Calculated properties

When the (11-20) surface of SrHOCl in P63mc (4.1 Å film) is calculated with HISS, the ionisation energy is 8.0 eV. We ran GGA-PBEsol on the (11-20) facet of La₂NiZnO₆ in No. 148 (5.5 Å film) and found that its ionisation energy is 6.0 eV. We ran r²SCAN on the (110) surface of SnSi2Ge3 in C2/m (7.9 Å film, hydrogen-capped) and found that its ionisation energy is 4.6 eV. When the (010) facet of Hg₃S₂Te in No. 9 (19.4 Å film) is calculated with GGA-PBEsol, the ionisation energy is 5.2 eV. We ran HISS on the (11-20) facet of Al₄PAsSb₂ in No. 156 (10.3 Å film) and found that its ionisation energy is 5.6 eV. We ran r²SCAN on the (11-20) facet of Hg₂ZnTe₃ in No. 156 (9.0 Å film) and found that its ionisation energy is 5.3 eV. When the (100) facet of Ga₅P₂As₂Sb in No. 5 (17.9 Å film) is calculated with TM, the ionisation energy is 4.8 eV. We ran HISS on the (010) facet of CdZnSeTe in No. 9 (4.3 Å film) and found that its ionisation energy is 6.4 eV. When the (11-20) facet of GaAl₃AsSb₃ in No. 156 (8.5 Å film) is calculated with r²SCAN, the ionisation energy is 5.3 eV. We ran TASK on the (11-20) facet of BaMgAsH in No. 156 (4.5 Å film) and found that its ionisation energy is 3.2 eV. When a free-standing 2D crystal of CaPS₃ in No. 148 (3 layers) is calculated with r²SCAN+D4, the ionisation energy is 7.1 eV. When the (11-20) facet of Na₂SrO₂ in No. 164 (11.2 Å film) is calculated with GGA-PBEsol, the ionisation energy is 3.6 eV. When the (110) surface of RbSnCl2I in P-1 (13.8 Å film) is calculated with r²SCAN, the ionisation energy is 6.3 eV. When the (110) facet of Ag₂Sn₃Se₈ in No. 12 (13.0 Å film) is calculated with N12, the ionisation energy is 5.0 eV. We ran r²SCAN+rVV10 on the (11-20) facet of SrCaCu₂P₂ in No. 164 (8.0 Å film) and found that its ionisation energy is 3.5 eV. We ran GGA-PBEsol on the (010) surface of Sc3NO3 in P21/m (4.7 Å film) and found that its ionisation energy is 5.0 eV. When the (0001) facet of corundum-type Ga₂O₃ (4.5 Å film) is calculated with GGA-PBEsol, the ionisation energy is 6.2 eV. When a (110) film of BaPdTe (about 11 Å thick (on the ordered crystal's own axes)) is calculated with HISS, the ionisation energy is 3.9 eV. When the (010) facet of ordered Hg₀.₅Zn₀.₅S in No. 26 (6.9 Å film) is calculated with TASK, the ionisation energy is 5.9 eV. When the (11-20) facet of In₄P₂AsSb in No. 156 (10.7 Å film) is calculated with HSE, the ionisation energy is 5.2 eV. We ran PBEsol+D3(BJ) on the (100) surface of AuAsO4 in I-4 (15.1 Å film) and found that its ionisation energy is 7.7 eV. We ran HSE on the (11-20) facet of La₂ZnPtO₆ in No. 148 (8.5 Å film) and found that its ionisation energy is 6.4 eV. We ran LDA on a free-standing 2D crystal of Ca₂MnI₆ in No. 148 (2 layers) and found that its ionisation energy is 6.1 eV. We ran HSE on the (11-20) surface of CsCdBiBr6 in P312 (14.5 Å film) and found that its ionisation energy is 7.6 eV. When the (11-20) facet of AuCoO₂ in No. 166 (10.0 Å film) is calculated with HSE12s, the ionisation energy is 4.8 eV. We ran r²SCAN+SOC on the (001) surface of Sr2TaN3 in C2/c (18.7 Å film) and found that its ionisation energy is 4.1 eV. We ran vdW-DF3-opt2 on the (110) facet of Bi₂Ti₂O₇ in No. 12 (5.6 Å film) and found that its ionisation energy is 7.0 eV. We ran HSE06@PBE on the (010) surface of LiC2HO2 in P-1 (9.4 Å film) and found that its ionisation energy is 7.3 eV. When the (100) facet of MgZn₂Se₃ in No. 119 (4.0 Å film) is calculated with vdW-DF3-opt1, the ionisation energy is 6.1 eV. When the (100) facet of BaSe₂S in No. 113 (3.5 Å film) is calculated with r²SCAN, the ionisation energy is 4.4 eV. We ran SG4 on the (11-20) surface of RbZnP in P-6m2 (10.1 Å film) and found that its ionisation energy is 3.2 eV. We ran HLE16 on the (010) surface of RaMg2S3 in Immm (10.4 Å film) and found that its ionisation energy is 5.8 eV.